Relaxed structures from a DFT study of a neutral As atom on C's site in H-covered diamond(001)-2×1

They can include metastable forms and reference structures, such as a clean host or a free molecule. Learned potentials proposed many of the starting structures, and made any amorphous part.

A slab (AsC223H32, net moment 1 μB), relaxed in r2SCAN+rVV10 with the first 48 atoms held:
256
Lattice="10.0618 0 0 0 10.0618 0 0 0 27.5" pbc="T T F"
H 1.184 0 6
H 3.847 0 6
H 6.215 0 6
H 8.878 0 6
H 1.184 2.515 6
H 3.847 2.515 6
H 6.215 2.515 6
H 8.878 2.515 6
H 1.184 5.031 6
H 3.847 5.031 6
H 6.215 5.031 6
H 8.878 5.031 6
H 1.184 7.546 6
H 3.847 7.546 6
H 6.215 7.546 6
H 8.878 7.546 6
C 0.8 0 7.01
C 4.231 0 7.01
C 5.831 0 7.01
C 9.262 0 7.01
C 0.8 2.515 7.01
C 4.231 2.515 7.01
C 5.831 2.515 7.01
C 9.262 2.515 7.01
C 0.8 5.031 7.01
C 4.231 5.031 7.01
C 5.831 5.031 7.01
C 9.262 5.031 7.01
C 0.8 7.546 7.01
C 4.231 7.546 7.01
C 5.831 7.546 7.01
C 9.262 7.546 7.01
C 1.258 1.258 7.784
C 3.773 1.258 7.784
C 6.289 1.258 7.784
C 8.804 1.258 7.784
C 1.258 3.773 7.784
C 3.773 3.773 7.784
C 6.289 3.773 7.784
C 8.804 3.773 7.784
C 1.258 6.289 7.784
C 3.773 6.289 7.784
C 6.289 6.289 7.784
C 8.804 6.289 7.784
C 1.258 8.804 7.784
C 3.773 8.804 7.784
C 6.289 8.804 7.784
C 8.804 8.804 7.784
C 2.515 1.257 8.624
C 7.546 1.257 8.624
C 2.515 3.773 8.624
C 7.546 3.773 8.624
C 2.515 6.289 8.624
C 7.546 6.289 8.624
C 2.516 8.804 8.623
C 7.546 8.804 8.623
C 0 1.257 8.781
C 5.031 1.257 8.782
C 0 3.773 8.781
C 5.031 3.773 8.782
C 0 6.29 8.781
C 5.031 6.289 8.782
C 0 8.804 8.779
C 5.031 8.804 8.782
C 2.515 2.515 9.546
C 7.547 2.515 9.546
C 2.515 5.032 9.546
C 7.547 5.032 9.546
C 2.515 7.548 9.547
C 7.547 7.548 9.547
C 2.515 10.061 9.547
C 7.547 10.061 9.547
C 5.031 -0.001 9.634
C 0 2.515 9.632
C 5.031 2.515 9.634
C 0 5.032 9.632
C 5.031 5.032 9.634
C 0 7.549 9.631
C 5.031 7.547 9.634
C 0 10.059 9.631
C 1.267 2.514 10.48
C 3.761 2.514 10.482
C 6.301 2.514 10.482
C 8.794 2.514 10.48
C 1.267 5.033 10.48
C 3.761 5.032 10.482
C 6.301 5.032 10.482
C 8.794 5.033 10.48
C 1.267 7.549 10.479
C 3.762 7.548 10.483
C 6.3 7.548 10.483
C 8.795 7.549 10.479
C 1.267 10.059 10.479
C 3.762 10.06 10.483
C 6.3 10.06 10.483
C 8.795 10.059 10.479
C 1.266 1.251 11.366
C 3.758 1.255 11.371
C 6.303 1.255 11.371
C 8.796 1.251 11.366
C 1.267 3.773 11.368
C 3.758 3.773 11.37
C 6.304 3.773 11.37
C 8.795 3.773 11.368
C 1.266 6.295 11.366
C 3.758 6.291 11.371
C 6.303 6.291 11.371
C 8.796 6.295 11.366
C 1.269 8.804 11.373
C 3.76 8.804 11.375
C 6.302 8.804 11.375
C 8.792 8.804 11.373
C 2.506 1.248 12.255
C 7.556 1.248 12.255
C 0 1.253 12.259
C 5.031 1.254 12.261
C 0 3.773 12.261
C 2.509 3.773 12.257
C 5.031 3.773 12.257
C 7.553 3.773 12.257
C 0 6.293 12.259
C 2.506 6.299 12.255
C 5.031 6.292 12.261
C 7.556 6.299 12.255
C 0 8.804 12.263
C 2.515 8.804 12.268
C 5.031 8.804 12.266
C 7.547 8.804 12.268
C 2.496 2.496 13.128
C 7.566 2.496 13.128
C 2.496 5.05 13.128
C 7.566 5.05 13.128
C 5.031 0 13.164
C 0 2.511 13.156
C 5.031 2.515 13.151
C 0 5.035 13.156
C 5.031 5.031 13.151
C 0 7.548 13.16
C 2.513 7.549 13.153
C 5.031 7.547 13.164
C 7.549 7.549 13.153
C 0 10.06 13.16
C 2.513 10.059 13.153
C 7.549 10.059 13.153
C 1.264 2.509 14.045
C 3.722 2.492 14.015
C 6.34 2.492 14.015
C 8.797 2.509 14.045
C 1.265 5.038 14.045
C 8.797 5.038 14.045
C 3.722 5.054 14.015
C 6.34 5.054 14.015
C 1.272 7.549 14.05
C 3.756 7.55 14.052
C 6.305 7.55 14.052
C 8.79 7.549 14.05
C 1.272 10.06 14.05
C 3.756 10.058 14.052
C 6.305 10.058 14.052
C 8.79 10.06 14.05
C 3.576 3.773 14.827
C 6.486 3.773 14.827
C 3.75 1.248 14.95
C 6.312 1.248 14.95
C 1.269 1.254 14.942
C 8.793 1.254 14.942
C 1.245 3.773 14.941
C 8.817 3.773 14.941
C 1.269 6.293 14.942
C 3.75 6.298 14.95
C 6.312 6.298 14.95
C 8.793 6.293 14.942
C 1.271 8.804 14.943
C 3.758 8.804 14.948
C 6.304 8.804 14.948
C 8.791 8.804 14.943
C 5.031 1.2 15.804
C 0 1.255 15.781
C 0 3.773 15.779
As 5.031 3.773 15.798
C 0 6.292 15.781
C 5.031 6.347 15.804
C 0 8.804 15.782
C 5.031 8.804 15.793
C 2.511 1.251 15.898
C 7.551 1.251 15.898
C 2.463 3.773 15.891
C 7.599 3.773 15.891
C 2.511 6.296 15.898
C 7.551 6.296 15.898
C 2.515 8.804 15.895
C 7.547 8.804 15.895
C 0 2.513 16.632
C 0 5.034 16.632
C 0 7.548 16.635
C 0 10.06 16.635
C 5.031 7.575 16.651
C 5.031 10.033 16.651
C 5.031 2.33 16.779
C 2.504 2.502 16.833
C 7.557 2.502 16.833
C 2.505 5.045 16.834
C 7.557 5.045 16.833
C 5.031 5.217 16.779
C 2.513 7.551 16.828
C 7.549 7.551 16.828
C 2.513 10.057 16.828
C 7.549 10.057 16.828
C 1.16 2.512 17.629
C 8.902 2.512 17.629
C 1.16 5.034 17.629
C 8.902 5.034 17.629
C 1.164 7.548 17.63
C 8.897 7.548 17.63
C 3.861 7.559 17.65
C 6.201 7.558 17.65
C 6.201 10.05 17.65
C 1.164 10.06 17.63
C 8.897 10.06 17.63
C 3.844 2.471 17.712
C 6.219 2.471 17.712
C 3.844 5.075 17.712
C 6.219 5.075 17.712
C 3.861 10.05 17.65
C 0.808 1.255 18.442
C 9.254 1.255 18.442
C 0.809 3.773 18.439
C 9.253 3.773 18.439
C 0.808 6.291 18.442
C 9.254 6.291 18.442
C 0.809 8.804 18.442
C 9.253 8.804 18.442
C 4.206 1.212 18.522
C 5.857 1.212 18.522
C 4.223 3.773 18.484
C 5.84 3.773 18.484
C 4.205 6.335 18.522
C 5.857 6.335 18.522
C 4.216 8.804 18.457
C 5.846 8.804 18.457
H 1.236 1.259 19.449
H 8.826 1.258 19.449
H 1.235 3.773 19.447
H 8.827 3.773 19.447
H 1.235 6.288 19.449
H 8.826 6.288 19.449
H 1.236 8.804 19.45
H 8.825 8.804 19.45
H 3.781 1.162 19.529
H 6.282 1.162 19.528
H 3.81 3.773 19.497
H 6.253 3.774 19.497
H 3.78 6.384 19.528
H 6.282 6.384 19.528
H 3.791 8.804 19.465
H 6.271 8.804 19.465

A slab (AsC223H32, net moment 1 μB), relaxed in r2SCAN+rVV10 with the first 48 atoms held:
256
Lattice="10.0618 0 0 0 10.0618 0 0 0 27.5" pbc="T T F"
H 1.184 0 6
H 3.847 0 6
H 6.215 0 6
H 8.878 0 6
H 1.184 2.515 6
H 3.847 2.515 6
H 6.215 2.515 6
H 8.878 2.515 6
H 1.184 5.031 6
H 3.847 5.031 6
H 6.215 5.031 6
H 8.878 5.031 6
H 1.184 7.546 6
H 3.847 7.546 6
H 6.215 7.546 6
H 8.878 7.546 6
C 0.8 0 7.01
C 4.231 0 7.01
C 5.831 0 7.01
C 9.262 0 7.01
C 0.8 2.515 7.01
C 4.231 2.515 7.01
C 5.831 2.515 7.01
C 9.262 2.515 7.01
C 0.8 5.031 7.01
C 4.231 5.031 7.01
C 5.831 5.031 7.01
C 9.262 5.031 7.01
C 0.8 7.546 7.01
C 4.231 7.546 7.01
C 5.831 7.546 7.01
C 9.262 7.546 7.01
C 1.258 1.258 7.784
C 3.773 1.258 7.784
C 6.289 1.258 7.784
C 8.804 1.258 7.784
C 1.258 3.773 7.784
C 3.773 3.773 7.784
C 6.289 3.773 7.784
C 8.804 3.773 7.784
C 1.258 6.289 7.784
C 3.773 6.289 7.784
C 6.289 6.289 7.784
C 8.804 6.289 7.784
C 1.258 8.804 7.784
C 3.773 8.804 7.784
C 6.289 8.804 7.784
C 8.804 8.804 7.784
C 2.515 1.257 8.623
C 7.548 1.256 8.623
C 2.515 3.774 8.623
C 7.548 3.775 8.623
C 2.515 6.29 8.624
C 7.548 6.291 8.622
C 2.515 8.803 8.624
C 7.548 8.802 8.622
C 5.031 1.257 8.782
C 10.059 1.256 8.781
C 5.031 3.774 8.782
C 10.059 3.775 8.781
C 5.031 6.29 8.783
C 10.059 6.291 8.78
C 5.031 8.803 8.783
C 10.059 8.802 8.78
C 2.513 2.515 9.545
C 7.549 2.515 9.545
C 2.513 5.034 9.546
C 7.55 5.037 9.543
C 7.547 7.546 9.549
C 2.513 10.059 9.546
C 7.55 10.056 9.543
C 5.033 2.515 9.633
C 10.058 2.515 9.631
C 5.033 5.034 9.634
C 10.057 5.037 9.63
C 2.515 7.546 9.551
C 5.031 7.546 9.638
C 10.06 7.546 9.636
C 5.033 10.059 9.634
C 10.057 10.056 9.63
C 1.262 2.515 10.475
C 3.761 2.515 10.479
C 6.307 2.515 10.475
C 8.793 2.515 10.485
C 1.259 5.041 10.474
C 3.762 5.035 10.483
C 6.31 5.04 10.474
C 8.793 5.035 10.483
C 1.267 7.546 10.487
C 3.762 7.546 10.488
C 6.301 7.546 10.487
C 8.793 7.546 10.487
C 1.259 10.052 10.474
C 3.762 10.058 10.483
C 6.31 10.052 10.474
C 8.793 10.057 10.483
C 1.251 1.238 11.351
C 6.322 1.24 11.353
C 3.76 1.257 11.366
C 8.792 1.253 11.374
C 1.251 3.793 11.351
C 3.76 3.774 11.366
C 6.322 3.791 11.353
C 8.792 3.778 11.374
C 1.267 6.291 11.378
C 3.76 6.289 11.381
C 6.305 6.291 11.378
C 8.792 6.291 11.379
C 1.267 8.801 11.378
C 3.76 8.803 11.381
C 6.305 8.802 11.378
C 8.792 8.802 11.379
C 2.48 1.234 12.233
C 5.067 1.235 12.23
C 2.48 3.797 12.233
C 5.067 3.796 12.23
C 7.555 1.251 12.27
C 10.054 1.251 12.265
C 7.555 3.78 12.27
C 10.054 3.78 12.265
C 2.513 6.293 12.275
C 5.034 6.292 12.27
C 7.548 6.291 12.275
C 10.061 6.291 12.27
C 2.513 8.8 12.275
C 5.034 8.801 12.27
C 7.548 8.802 12.275
C 10.061 8.802 12.27
C 2.339 2.515 13.033
C 5.206 2.515 13.046
C 7.576 2.515 13.16
C 10.034 2.515 13.168
C 2.506 5.041 13.165
C 5.041 5.04 13.171
C 7.551 5.035 13.161
C 10.058 5.035 13.168
C -0.001 7.546 13.17
C 2.514 7.546 13.167
C 5.034 7.546 13.172
C 7.548 7.546 13.163
C 2.506 10.052 13.165
C 5.041 10.053 13.171
C 7.551 10.058 13.161
C 10.058 10.058 13.168
C 1.218 2.515 14.051
As 3.759 2.515 14.068
C 6.357 2.515 14.05
C 8.792 2.515 14.058
C 1.267 5.038 14.063
C 6.309 5.038 14.061
C 8.79 5.034 14.06
C 3.758 5.086 14.075
C 1.271 7.546 14.063
C 3.76 7.546 14.066
C 6.306 7.546 14.061
C 8.79 7.546 14.06
C 3.758 10.006 14.075
C 1.267 10.055 14.063
C 6.309 10.055 14.061
C 8.79 10.059 14.06
C 1.263 1.247 14.957
C 6.311 1.248 14.954
C 8.791 1.255 14.952
C 1.263 3.784 14.957
C 6.311 3.783 14.954
C 8.791 3.776 14.952
C 1.269 6.293 14.959
C 3.761 6.318 14.962
C 6.307 6.293 14.956
C 8.791 6.29 14.953
C 1.269 8.8 14.959
C 3.761 8.775 14.962
C 6.307 8.8 14.956
C 8.791 8.803 14.953
C 3.753 1.079 15.089
C 3.753 3.952 15.089
C 5.057 1.222 15.84
C 10.059 1.254 15.797
C 5.057 3.809 15.84
C 10.059 3.777 15.797
C 5.04 6.297 15.805
C 10.06 6.291 15.796
C 5.04 8.795 15.805
C 10.06 8.802 15.796
C 7.55 1.255 15.904
C 7.55 3.776 15.904
C 2.51 6.298 15.917
C 7.548 6.29 15.903
C 2.51 8.794 15.917
C 7.548 8.802 15.903
C 2.495 1.218 15.957
C 2.495 3.813 15.957
C 0 2.515 16.648
C 5.035 2.515 16.666
C 10.06 5.036 16.652
C 5.055 5.053 16.682
C 5.038 7.546 16.66
C 10.058 7.546 16.65
C 5.055 10.04 16.682
C 10.06 10.057 16.652
C 7.548 2.515 16.83
C 7.55 5.035 16.835
C 2.511 7.546 16.847
C 7.547 7.546 16.831
C 7.55 10.058 16.835
C 2.517 2.515 16.858
C 2.499 5.052 16.874
C 2.499 10.041 16.874
C 8.893 2.515 17.637
C 8.892 5.033 17.64
C 8.888 7.546 17.638
C 8.892 10.06 17.64
C 1.161 2.515 17.651
C 3.87 2.515 17.661
C 6.206 2.515 17.65
C 1.154 5.042 17.663
C 3.871 5.04 17.667
C 6.213 5.043 17.665
C 1.157 7.546 17.652
C 3.87 7.546 17.655
C 6.206 7.546 17.651
C 1.154 10.051 17.663
C 3.871 10.053 17.667
C 6.213 10.05 17.665
C 0.8 1.256 18.463
C 4.23 1.255 18.471
C 5.853 1.256 18.466
C 9.243 1.257 18.451
C 0.8 3.775 18.463
C 4.23 3.776 18.471
C 5.853 3.775 18.466
C 9.243 3.774 18.451
C 0.791 6.294 18.468
C 4.23 6.295 18.475
C 5.856 6.297 18.474
C 9.238 6.291 18.454
C 0.791 8.799 18.468
C 4.23 8.798 18.475
C 5.856 8.796 18.474
C 9.238 8.802 18.454
H 1.22 1.26 19.472
H 3.808 1.259 19.48
H 6.279 1.264 19.473
H 8.811 1.259 19.456
H 1.22 3.771 19.472
H 3.808 3.772 19.48
H 6.279 3.767 19.473
H 8.811 3.772 19.456
H 1.213 6.297 19.477
H 3.804 6.301 19.482
H 6.281 6.309 19.482
H 8.801 6.291 19.457
H 1.213 8.796 19.477
H 3.804 8.792 19.482
H 6.281 8.784 19.482
H 8.801 8.802 19.457

A slab (AsC223H32, net moment 1 μB), relaxed in r2SCAN+rVV10 with the first 48 atoms held:
256
Lattice="10.0618 0 0 0 10.0618 0 0 0 27.5" pbc="T T F"
H 1.184 0 6
H 3.847 0 6
H 6.215 0 6
H 8.878 0 6
H 1.184 2.515 6
H 3.847 2.515 6
H 6.215 2.515 6
H 8.878 2.515 6
H 1.184 5.031 6
H 3.847 5.031 6
H 6.215 5.031 6
H 8.878 5.031 6
H 1.184 7.546 6
H 3.847 7.546 6
H 6.215 7.546 6
H 8.878 7.546 6
C 0.8 0 7.01
C 4.231 0 7.01
C 5.831 0 7.01
C 9.262 0 7.01
C 0.8 2.515 7.01
C 4.231 2.515 7.01
C 5.831 2.515 7.01
C 9.262 2.515 7.01
C 0.8 5.031 7.01
C 4.231 5.031 7.01
C 5.831 5.031 7.01
C 9.262 5.031 7.01
C 0.8 7.546 7.01
C 4.231 7.546 7.01
C 5.831 7.546 7.01
C 9.262 7.546 7.01
C 1.258 1.258 7.784
C 3.773 1.258 7.784
C 6.289 1.258 7.784
C 8.804 1.258 7.784
C 1.258 3.773 7.784
C 3.773 3.773 7.784
C 6.289 3.773 7.784
C 8.804 3.773 7.784
C 1.258 6.289 7.784
C 3.773 6.289 7.784
C 6.289 6.289 7.784
C 8.804 6.289 7.784
C 1.258 8.804 7.784
C 3.773 8.804 7.784
C 6.289 8.804 7.784
C 8.804 8.804 7.784
C 2.503 1.242 8.608
C 7.548 1.257 8.629
C 2.516 3.773 8.619
C 7.547 3.773 8.631
C 2.503 6.305 8.608
C 7.548 6.29 8.629
C 2.513 8.804 8.627
C 7.548 8.804 8.628
C 5.054 1.241 8.769
C 10.061 1.256 8.788
C 0 3.773 8.79
C 5.033 3.773 8.781
C 5.054 6.305 8.769
C 10.061 6.29 8.788
C -0.001 8.804 8.787
C 5.036 8.804 8.785
C 2.495 2.479 9.519
C 2.495 5.068 9.519
C 5.056 2.483 9.61
C 7.551 2.514 9.558
C 10.058 2.513 9.644
C 7.551 5.033 9.558
C 10.058 5.033 9.644
C 5.056 5.063 9.61
C 7.549 7.548 9.557
C 10.061 7.548 9.643
C 2.512 7.556 9.554
C 5.039 7.555 9.642
C 2.512 10.053 9.554
C 5.039 10.054 9.642
C 7.549 10.06 9.557
C 10.061 10.06 9.643
C 3.757 2.339 10.373
C 3.757 5.208 10.373
C 1.26 2.505 10.499
C 6.311 2.507 10.501
C 8.794 2.514 10.5
C 1.26 5.041 10.499
C 6.311 5.039 10.501
C 8.794 5.033 10.5
C 8.794 7.548 10.497
C 1.266 7.55 10.496
C 3.764 7.576 10.496
C 6.306 7.551 10.497
C 3.764 10.032 10.496
C 1.266 10.058 10.496
C 6.306 10.058 10.497
C 8.794 10.06 10.497
C 3.76 1.202 11.383
C 1.264 1.251 11.392
C 6.309 1.251 11.393
C 8.792 1.255 11.392
C 1.215 3.773 11.405
As 3.763 3.773 11.395
C 6.358 3.773 11.406
C 8.794 3.773 11.396
C 1.264 6.295 11.392
C 3.76 6.344 11.383
C 6.309 6.295 11.393
C 8.792 6.292 11.392
C 1.268 8.804 11.392
C 3.762 8.804 11.391
C 6.306 8.804 11.392
C 8.792 8.804 11.391
C 2.506 1.248 12.289
C 5.042 1.249 12.285
C 7.552 1.254 12.291
C 10.058 1.254 12.287
C 7.578 3.773 12.294
C 10.033 3.773 12.289
C 2.506 6.298 12.289
C 5.042 6.298 12.285
C 7.552 6.293 12.291
C 10.058 6.293 12.287
C -0.001 8.804 12.284
C 2.514 8.804 12.288
C 5.035 8.804 12.284
C 7.55 8.804 12.289
C 2.338 3.773 12.422
C 5.21 3.773 12.412
C 2.479 2.492 13.222
C 5.069 2.493 13.227
C 7.557 2.509 13.184
C 10.053 2.509 13.191
C 7.557 5.038 13.184
C 10.053 5.038 13.191
C 2.479 5.055 13.222
C 5.069 5.054 13.227
C 7.55 7.549 13.178
C 10.06 7.549 13.185
C 2.513 7.55 13.179
C 5.035 7.55 13.186
C 2.513 10.058 13.179
C 5.035 10.058 13.186
C 7.55 10.059 13.178
C 10.06 10.059 13.185
C 3.759 -0.001 14.073
C 1.252 2.496 14.104
C 3.759 2.514 14.089
C 6.325 2.497 14.103
C 8.791 2.51 14.082
C 3.759 5.032 14.089
C 6.325 5.049 14.103
C 8.791 5.036 14.082
C 1.252 5.051 14.104
C 1.268 7.549 14.077
C 3.759 7.547 14.073
C 6.308 7.549 14.077
C 8.79 7.548 14.076
C 1.268 10.059 14.077
C 6.308 10.059 14.077
C 8.79 10.06 14.076
C 1.261 1.247 14.982
C 6.315 1.248 14.981
C 3.76 1.254 14.971
C 8.791 1.253 14.972
C 1.265 3.773 14.981
C 3.759 3.773 14.976
C 6.312 3.773 14.98
C 8.791 3.773 14.971
C 1.261 6.299 14.982
C 3.76 6.293 14.971
C 6.315 6.299 14.981
C 8.791 6.294 14.972
C 1.27 8.804 14.968
C 3.76 8.804 14.965
C 6.305 8.804 14.968
C 8.791 8.804 14.968
C 5.034 1.255 15.81
C 10.057 1.251 15.816
C 5.034 3.773 15.811
C 10.058 3.773 15.815
C 5.034 6.292 15.81
C 10.057 6.296 15.816
C 5.032 8.804 15.805
C 10.06 8.804 15.809
C 2.514 1.255 15.919
C 7.551 1.251 15.925
C 2.513 3.773 15.921
C 7.55 3.773 15.923
C 2.514 6.292 15.919
C 7.551 6.295 15.925
C 2.515 8.804 15.914
C 7.548 8.804 15.918
C 5.032 2.514 16.66
C 10.059 2.513 16.664
C 5.032 5.032 16.66
C 10.059 5.033 16.664
C 5.031 7.548 16.659
C 10.059 7.55 16.665
C 5.031 10.06 16.659
C 10.059 10.058 16.665
C 2.515 2.514 16.846
C 7.549 2.514 16.849
C 2.515 5.032 16.846
C 7.549 5.033 16.849
C 2.516 7.548 16.845
C 7.549 7.549 16.849
C 2.516 10.06 16.845
C 7.549 10.059 16.849
C 1.167 2.515 17.654
C 3.864 2.515 17.652
C 6.199 2.515 17.653
C 8.895 2.514 17.658
C 1.167 5.032 17.654
C 3.864 5.032 17.652
C 6.199 5.032 17.653
C 8.895 5.032 17.658
C 1.167 7.548 17.654
C 3.864 7.548 17.651
C 6.198 7.548 17.653
C 8.895 7.549 17.659
C 1.167 10.06 17.654
C 3.864 10.061 17.651
C 6.198 10.06 17.653
C 8.895 10.059 17.659
C 0.812 1.257 18.465
C 4.22 1.257 18.463
C 5.841 1.257 18.464
C 9.252 1.256 18.468
C 0.812 3.773 18.465
C 4.22 3.773 18.463
C 5.842 3.773 18.464
C 9.252 3.773 18.468
C 0.812 6.29 18.465
C 4.22 6.29 18.463
C 5.841 6.29 18.464
C 9.252 6.29 18.468
C 0.814 8.804 18.467
C 4.22 8.804 18.463
C 5.841 8.804 18.464
C 9.253 8.804 18.472
H 1.241 1.257 19.472
H 3.792 1.256 19.469
H 6.268 1.256 19.471
H 8.827 1.257 19.476
H 1.24 3.773 19.472
H 3.793 3.773 19.469
H 6.268 3.773 19.471
H 8.827 3.773 19.475
H 1.241 6.29 19.472
H 3.792 6.29 19.469
H 6.268 6.29 19.471
H 8.827 6.29 19.476
H 1.244 8.804 19.473
H 3.791 8.804 19.47
H 6.268 8.804 19.471
H 8.828 8.804 19.48

A slab (AsC223H31), relaxed in r2SCAN+rVV10 with the first 48 atoms held:
255
Lattice="10.0618 0 0 0 10.0618 0 0 0 27.5" pbc="T T F"
H 1.184 0 6
H 3.847 0 6
H 6.215 0 6
H 8.878 0 6
H 1.184 2.515 6
H 3.847 2.515 6
H 6.215 2.515 6
H 8.878 2.515 6
H 1.184 5.031 6
H 3.847 5.031 6
H 6.215 5.031 6
H 8.878 5.031 6
H 1.184 7.546 6
H 3.847 7.546 6
H 6.215 7.546 6
H 8.878 7.546 6
C 0.8 0 7.01
C 4.231 0 7.01
C 5.831 0 7.01
C 9.262 0 7.01
C 0.8 2.515 7.01
C 4.231 2.515 7.01
C 5.831 2.515 7.01
C 9.262 2.515 7.01
C 0.8 5.031 7.01
C 4.231 5.031 7.01
C 5.831 5.031 7.01
C 9.262 5.031 7.01
C 0.8 7.546 7.01
C 4.231 7.546 7.01
C 5.831 7.546 7.01
C 9.262 7.546 7.01
C 1.258 1.258 7.784
C 3.773 1.258 7.784
C 6.289 1.258 7.784
C 8.804 1.258 7.784
C 1.258 3.773 7.784
C 3.773 3.773 7.784
C 6.289 3.773 7.784
C 8.804 3.773 7.784
C 1.258 6.289 7.784
C 3.773 6.289 7.784
C 6.289 6.289 7.784
C 8.804 6.289 7.784
C 1.258 8.804 7.784
C 3.773 8.804 7.784
C 6.289 8.804 7.784
C 8.804 8.804 7.784
C 2.516 1.258 8.623
C 7.546 1.258 8.623
C 2.516 3.773 8.623
C 7.546 3.773 8.623
C 2.516 6.289 8.623
C 7.546 6.289 8.623
C 2.516 8.804 8.623
C 7.546 8.804 8.623
C 0 1.258 8.782
C 5.031 1.258 8.782
C 0 3.773 8.781
C 5.031 3.773 8.781
C 0 6.289 8.782
C 5.031 6.289 8.782
C 0 8.804 8.782
C 5.031 8.804 8.782
C 2.516 0 9.546
C 7.546 0 9.546
C 2.516 2.516 9.546
C 7.546 2.516 9.546
C 2.516 5.031 9.546
C 7.546 5.031 9.546
C 2.516 7.546 9.546
C 7.546 7.546 9.546
C 0 0 9.633
C 5.031 0 9.633
C 0 2.516 9.633
C 5.031 2.516 9.633
C 0 5.031 9.633
C 5.031 5.031 9.633
C 0 7.546 9.633
C 5.031 7.546 9.633
C 1.27 0 10.48
C 3.762 0 10.481
C 6.3 0 10.481
C 8.792 0.001 10.48
C 1.27 2.516 10.481
C 3.762 2.516 10.481
C 6.3 2.516 10.481
C 8.792 2.516 10.481
C 1.27 5.031 10.481
C 3.762 5.031 10.481
C 6.3 5.03 10.481
C 8.792 5.03 10.481
C 1.27 7.546 10.481
C 3.762 7.546 10.481
C 6.3 7.546 10.481
C 8.792 7.546 10.48
C 1.271 1.259 11.37
C 3.761 1.259 11.37
C 6.301 1.259 11.37
C 8.791 1.259 11.37
C 1.271 3.773 11.37
C 3.761 3.773 11.371
C 6.301 3.773 11.371
C 8.791 3.773 11.37
C 1.271 6.288 11.37
C 3.761 6.288 11.37
C 6.301 6.288 11.37
C 8.791 6.287 11.37
C 1.271 8.804 11.369
C 3.761 8.804 11.369
C 6.301 8.804 11.369
C 8.791 8.804 11.369
C 0 1.259 12.256
C 2.516 1.259 12.262
C 5.031 1.259 12.258
C 7.545 1.259 12.262
C 0 3.773 12.257
C 2.516 3.773 12.264
C 5.031 3.773 12.26
C 7.545 3.773 12.263
C 0 6.288 12.256
C 2.516 6.287 12.262
C 5.031 6.287 12.259
C 7.545 6.287 12.262
C 0 8.804 12.254
C 2.517 8.804 12.261
C 5.031 8.804 12.257
C 7.545 8.804 12.261
C 0 0 13.148
C 2.517 0.001 13.144
C 7.546 0.002 13.144
C 2.516 2.517 13.148
C 7.544 2.517 13.148
C 2.516 5.03 13.148
C 7.544 5.029 13.148
C 0 7.546 13.148
C 2.517 7.545 13.144
C 7.546 7.545 13.144
C 5.032 0.001 13.151
C 0 2.516 13.152
C 5.03 2.517 13.156
C 0 5.03 13.152
C 5.03 5.029 13.156
C 5.032 7.545 13.151
C 1.271 -0.001 14.033
C 3.761 0.002 14.038
C 6.303 0.002 14.037
C 8.79 0 14.034
C 1.273 2.516 14.039
C 3.759 2.517 14.045
C 6.3 2.518 14.045
C 8.789 2.516 14.038
C 1.273 5.031 14.039
C 3.759 5.029 14.045
C 6.3 5.028 14.045
C 8.789 5.03 14.038
C 1.271 7.547 14.033
C 3.761 7.545 14.038
C 6.303 7.544 14.037
C 8.79 7.546 14.034
C 1.27 1.254 14.923
C 3.761 1.26 14.932
C 6.302 1.261 14.932
C 8.791 1.256 14.924
C 1.273 3.773 14.932
C 3.758 3.773 14.942
C 6.296 3.773 14.944
C 8.789 3.773 14.928
C 1.27 6.292 14.923
C 3.761 6.286 14.932
C 6.302 6.285 14.932
C 8.791 6.29 14.924
C 1.271 8.804 14.921
C 3.761 8.804 14.921
C 6.307 8.804 14.919
C 8.792 8.804 14.923
C -0.001 1.256 15.761
C 5.033 1.263 15.777
C 5.02 3.773 15.798
C 10.06 3.773 15.765
C -0.001 6.29 15.761
C 5.033 6.284 15.777
C 0.001 8.804 15.761
C 5.039 8.804 15.75
C 2.51 1.25 15.865
C 7.549 1.256 15.869
C 2.519 3.773 15.886
C 7.545 3.773 15.877
C 2.51 6.296 15.865
C 7.549 6.291 15.869
C 2.513 8.804 15.863
C 7.551 8.804 15.866
C 10.06 2.513 16.613
C 10.06 5.033 16.613
C 0.002 7.547 16.613
C 5.039 7.554 16.603
C 0.002 10.061 16.613
C 5.039 10.054 16.603
C 5.022 2.527 16.662
C 5.022 5.019 16.662
C 2.505 2.495 16.801
C 7.551 2.506 16.795
C 7.551 5.04 16.795
C 2.505 5.052 16.801
C 7.551 7.549 16.793
C 2.516 7.555 16.79
C 2.516 10.053 16.79
C 7.551 10.059 16.793
C 3.825 2.422 17.622
C 1.163 2.51 17.603
C 6.216 2.512 17.628
C 8.894 2.512 17.605
C 1.163 5.036 17.603
C 6.216 5.035 17.628
C 8.894 5.034 17.605
C 3.825 5.124 17.622
C 1.17 7.549 17.605
C 8.895 7.548 17.604
C 3.872 7.577 17.585
C 6.207 7.553 17.598
C 3.872 10.031 17.585
C 1.17 10.06 17.605
C 6.207 10.055 17.598
C 8.895 10.06 17.604
C 4.212 1.183 18.403
C 5.847 1.236 18.419
C 0.811 1.256 18.416
C 9.25 1.255 18.416
C 0.811 3.773 18.41
C 9.254 3.773 18.412
C 0.811 6.291 18.416
C 5.847 6.311 18.419
C 9.25 6.291 18.416
C 4.212 6.364 18.403
C 0.812 8.804 18.416
C 4.224 8.804 18.397
C 5.849 8.804 18.408
C 9.251 8.804 18.415
C 6.055 3.773 18.479
As 4.081 3.773 18.99
H 3.781 1.144 19.41
H 6.264 1.218 19.431
H 1.243 1.26 19.422
H 8.819 1.254 19.422
H 1.234 3.773 19.418
H 6.686 3.773 19.371
H 8.841 3.773 19.424
H 1.243 6.286 19.422
H 6.264 6.329 19.431
H 8.819 6.293 19.422
H 3.781 6.402 19.41
H 1.242 8.804 19.423
H 3.784 8.804 19.4
H 6.274 8.804 19.417
H 8.82 8.804 19.421
